Computed values

* gaseous Mo(OH)3, name: trihydroxomolybdenum: binary-encounter-Bethe (BEB) theory on Hartree-Fock orbitals with an ωB97M-V threshold (remark: not checked against measurements; Hartree-Fock's electronic state may differ from DFT's) ⟨σ_ion v⟩ for Maxwellian electrons at kT_e = 2 eV 2.2e-16 m³/s, ⟨σ_ion v⟩ for Maxwellian electrons at kT_e = 3 eV 1.7e-15 m³/s, ⟨σ_ion v⟩ for Maxwellian electrons at kT_e = 5 eV 1.1e-14 m³/s, ⟨σ_ion v⟩ for Maxwellian electrons at kT_e = 10 eV 5.9e-14 m³/s
* gaseous ZnMe2(py), name: dimethyl(pyridine)zinc: binary-encounter-Bethe (BEB) theory on Hartree-Fock orbitals with an ωB97M-V threshold (remark: not checked against measurements) ⟨σ_ion v⟩ for Maxwellian electrons at kT_e = 2 eV 6.5e-16 m³/s, ⟨σ_ion v⟩ for Maxwellian electrons at kT_e = 3 eV 4.7e-15 m³/s, ⟨σ_ion v⟩ for Maxwellian electrons at kT_e = 5 eV 2.8e-14 m³/s, ⟨σ_ion v⟩ for Maxwellian electrons at kT_e = 10 eV 1.4e-13 m³/s
* gaseous AlH3(CO), name: carbonyltrihydridoaluminium: binary-encounter-Bethe (BEB) theory on Hartree-Fock orbitals with an ωB97M-V threshold (remark: not checked against measurements) ⟨σ_ion v⟩ for Maxwellian electrons at kT_e = 2 eV 2.1e-16 m³/s, ⟨σ_ion v⟩ for Maxwellian electrons at kT_e = 3 eV 1.8e-15 m³/s, ⟨σ_ion v⟩ for Maxwellian electrons at kT_e = 5 eV 1.1e-14 m³/s, ⟨σ_ion v⟩ for Maxwellian electrons at kT_e = 10 eV 5.4e-14 m³/s
* gaseous SiFI, name: fluoroiodosilylene: binary-encounter-Bethe (BEB) theory on Hartree-Fock orbitals with an ωB97M-V threshold (remark: not checked against measurements) ⟨σ_ion v⟩ for Maxwellian electrons at kT_e = 2 eV 4.4e-16 m³/s, ⟨σ_ion v⟩ for Maxwellian electrons at kT_e = 3 eV 3.2e-15 m³/s, ⟨σ_ion v⟩ for Maxwellian electrons at kT_e = 5 eV 1.8e-14 m³/s, ⟨σ_ion v⟩ for Maxwellian electrons at kT_e = 10 eV 7.8e-14 m³/s
* gaseous Mo(PMe3)2, name: bis(trimethylphosphine)molybdenum: binary-encounter-Bethe (BEB) theory on Hartree-Fock orbitals with an ωB97M-V threshold (remark: not checked against measurements; Hartree-Fock's electronic state may differ from DFT's) ⟨σ_ion v⟩ for Maxwellian electrons at kT_e = 2 eV 1e-14 m³/s, ⟨σ_ion v⟩ for Maxwellian electrons at kT_e = 3 eV 3e-14 m³/s, ⟨σ_ion v⟩ for Maxwellian electrons at kT_e = 5 eV 9.3e-14 m³/s, ⟨σ_ion v⟩ for Maxwellian electrons at kT_e = 10 eV 3.1e-13 m³/s
* gaseous CHFBr, name: bromofluoromethyl radical: binary-encounter-Bethe (BEB) theory on Hartree-Fock orbitals with an ωB97M-V threshold (remark: not checked against measurements) ⟨σ_ion v⟩ for Maxwellian electrons at kT_e = 2 eV 1.8e-16 m³/s, ⟨σ_ion v⟩ for Maxwellian electrons at kT_e = 3 eV 1.4e-15 m³/s, ⟨σ_ion v⟩ for Maxwellian electrons at kT_e = 5 eV 8.8e-15 m³/s, ⟨σ_ion v⟩ for Maxwellian electrons at kT_e = 10 eV 4.5e-14 m³/s
* gaseous InMe2(O2CH), name: (formato)dimethylindium: binary-encounter-Bethe (BEB) theory on Hartree-Fock orbitals with an ωB97M-V threshold (remark: not checked against measurements) ⟨σ_ion v⟩ for Maxwellian electrons at kT_e = 2 eV 2.2e-16 m³/s, ⟨σ_ion v⟩ for Maxwellian electrons at kT_e = 3 eV 2e-15 m³/s, ⟨σ_ion v⟩ for Maxwellian electrons at kT_e = 5 eV 1.4e-14 m³/s, ⟨σ_ion v⟩ for Maxwellian electrons at kT_e = 10 eV 8.3e-14 m³/s
* gaseous Ru(allyl)Br(CO)3, name: (allyl)bromotricarbonylruthenium: binary-encounter-Bethe (BEB) theory on Hartree-Fock orbitals with an ωB97M-V threshold (remark: not checked against measurements; Hartree-Fock's electronic state may differ from DFT's) ⟨σ_ion v⟩ for Maxwellian electrons at kT_e = 2 eV 7.1e-16 m³/s, ⟨σ_ion v⟩ for Maxwellian electrons at kT_e = 3 eV 5.1e-15 m³/s, ⟨σ_ion v⟩ for Maxwellian electrons at kT_e = 5 eV 3.1e-14 m³/s, ⟨σ_ion v⟩ for Maxwellian electrons at kT_e = 10 eV 1.5e-13 m³/s
* gaseous Mg(NH2)(OtBu), name: amido(tert-butoxo)magnesium: binary-encounter-Bethe (BEB) theory on Hartree-Fock orbitals with an ωB97M-V threshold (remark: not checked against measurements) ⟨σ_ion v⟩ for Maxwellian electrons at kT_e = 2 eV 4.2e-16 m³/s, ⟨σ_ion v⟩ for Maxwellian electrons at kT_e = 3 eV 3.3e-15 m³/s, ⟨σ_ion v⟩ for Maxwellian electrons at kT_e = 5 eV 2.2e-14 m³/s, ⟨σ_ion v⟩ for Maxwellian electrons at kT_e = 10 eV 1.2e-13 m³/s
* gaseous C2Cl4, name: tetrachloroethylene: binary-encounter-Bethe (BEB) theory on Hartree-Fock orbitals with an ωB97M-V threshold (remark: not checked against measurements) ⟨σ_ion v⟩ for Maxwellian electrons at kT_e = 2 eV 2.9e-16 m³/s, ⟨σ_ion v⟩ for Maxwellian electrons at kT_e = 3 eV 2.5e-15 m³/s, ⟨σ_ion v⟩ for Maxwellian electrons at kT_e = 5 eV 1.8e-14 m³/s, ⟨σ_ion v⟩ for Maxwellian electrons at kT_e = 10 eV 9.8e-14 m³/s
* gaseous SnH(OH)2, name: hydridodihydroxotin: binary-encounter-Bethe (BEB) theory on Hartree-Fock orbitals with an ωB97M-V threshold (remark: not checked against measurements) ⟨σ_ion v⟩ for Maxwellian electrons at kT_e = 2 eV 2.2e-16 m³/s, ⟨σ_ion v⟩ for Maxwellian electrons at kT_e = 3 eV 1.6e-15 m³/s, ⟨σ_ion v⟩ for Maxwellian electrons at kT_e = 5 eV 9.7e-15 m³/s, ⟨σ_ion v⟩ for Maxwellian electrons at kT_e = 10 eV 5e-14 m³/s
* gaseous BMe3, name: trimethylborane: binary-encounter-Bethe (BEB) theory on Hartree-Fock orbitals with an ωB97M-V threshold (remark: not checked against measurements) ⟨σ_ion v⟩ for Maxwellian electrons at kT_e = 2 eV 1.8e-16 m³/s, ⟨σ_ion v⟩ for Maxwellian electrons at kT_e = 3 eV 1.7e-15 m³/s, ⟨σ_ion v⟩ for Maxwellian electrons at kT_e = 5 eV 1.3e-14 m³/s, ⟨σ_ion v⟩ for Maxwellian electrons at kT_e = 10 eV 7.3e-14 m³/s
* gaseous WCl4(NH2), name: amidotetrachlorotungsten: binary-encounter-Bethe (BEB) theory on Hartree-Fock orbitals with an ωB97M-V threshold (remark: not checked against measurements; Hartree-Fock's electronic state may differ from DFT's) ⟨σ_ion v⟩ for Maxwellian electrons at kT_e = 2 eV 3.1e-16 m³/s, ⟨σ_ion v⟩ for Maxwellian electrons at kT_e = 3 eV 2.9e-15 m³/s, ⟨σ_ion v⟩ for Maxwellian electrons at kT_e = 5 eV 2.1e-14 m³/s, ⟨σ_ion v⟩ for Maxwellian electrons at kT_e = 10 eV 1.2e-13 m³/s
* gaseous V(NH2)3, name: triamidovanadium: binary-encounter-Bethe (BEB) theory on Hartree-Fock orbitals with an ωB97M-V threshold (remark: not checked against measurements; Hartree-Fock's electronic state may differ from DFT's) ⟨σ_ion v⟩ for Maxwellian electrons at kT_e = 2 eV 4.8e-16 m³/s, ⟨σ_ion v⟩ for Maxwellian electrons at kT_e = 3 eV 3.1e-15 m³/s, ⟨σ_ion v⟩ for Maxwellian electrons at kT_e = 5 eV 1.7e-14 m³/s, ⟨σ_ion v⟩ for Maxwellian electrons at kT_e = 10 eV 8.3e-14 m³/s
* gaseous GeCl3(SMe), name: trichloro(methanethiolato)germane: binary-encounter-Bethe (BEB) theory on Hartree-Fock orbitals with an ωB97M-V threshold (remark: not checked against measurements) ⟨σ_ion v⟩ for Maxwellian electrons at kT_e = 2 eV 3.2e-16 m³/s, ⟨σ_ion v⟩ for Maxwellian electrons at kT_e = 3 eV 3e-15 m³/s, ⟨σ_ion v⟩ for Maxwellian electrons at kT_e = 5 eV 2.2e-14 m³/s, ⟨σ_ion v⟩ for Maxwellian electrons at kT_e = 10 eV 1.2e-13 m³/s
* gaseous PdMe, name: methylpalladium: binary-encounter-Bethe (BEB) theory on Hartree-Fock orbitals with an ωB97M-V threshold (remark: not checked against measurements; Hartree-Fock's electronic state may differ from DFT's) ⟨σ_ion v⟩ for Maxwellian electrons at kT_e = 2 eV 4.1e-16 m³/s, ⟨σ_ion v⟩ for Maxwellian electrons at kT_e = 3 eV 2.7e-15 m³/s, ⟨σ_ion v⟩ for Maxwellian electrons at kT_e = 5 eV 1.5e-14 m³/s, ⟨σ_ion v⟩ for Maxwellian electrons at kT_e = 10 eV 7e-14 m³/s